Calculated properties

| Crystal | Space group | Method | Result |
|---|---|---|---|
| CuNbO3 | P-1 | r2SCAN | mean Bader basin volume (Cu) 13.1 Å³; mean Bader basin volume (Nb) 9.3 Å³; mean Bader basin volume (O) 13.3 Å³ |
| tetragonal As3 Au1 Pt4 Sr2 | P-4m2, No. 115 | r2SCAN | mean Bader basin volume (Sr) 17.8 Å³; mean Bader basin volume (Pt) 22.9 Å³; mean Bader basin volume (Au) 21.1 Å³; mean Bader basin volume (As) 18.5 Å³ |
| monoclinic Fr5 H6 K1 | C2/m, No. 12 | r2SCAN+rVV10 | mean Bader basin volume (Fr) 45.8 Å³; mean Bader basin volume (K) 25.4 Å³; mean Bader basin volume (H) 19.5 Å³ |
| tetragonal Nd1 Pd2 Si2 | I4/mmm, No. 139 | r2SCAN | mean Bader basin volume (Nd) 18.8 Å³; mean Bader basin volume (Pd) 18.9 Å³; mean Bader basin volume (Si) 15.9 Å³ |